Simulation summary

bare NiSi(010) surface, indexed in Pnma with b as the shortest axis, butanethiol adsorbed, 1.13 nm² cell
functional: r²SCAN+rVV10
remark: the slab has a lower form
d(S_ads–Ni_surf), shortest: 2.25 Å
Q<sub>Bader</sub>(adsorbate): 0.06 e